HSE run on BN (F-43m), Cu on B's site finished: r_min(Cu–N), charge state q = -2 = 1.83 angstrom, Δr(Cu) from the lattice site, q = -2 = 0.01 angstrom
HSE run on YAl3N4 (Cm, #8), substitutional Cu on the Al site, ordered alloy, Wyckoff position 2a, coordinated by 4 N at an average distance of 1.96 Å finished: r_min(Cu–N), charge state q = +4 = 1.89 angstrom, Δr(Cu) from the lattice site, q = +4 = 0.73 angstrom, r_min(Cu–N), charge state q = +3 = 1.91 angstrom, Δr(Cu) from the lattice site, q = +3 = 0.66 angstrom, r_min(Cu–N), charge state q = -1 = 1.94 angstrom, Δr(Cu) from the lattice site, q = -1 = 0.52 angstrom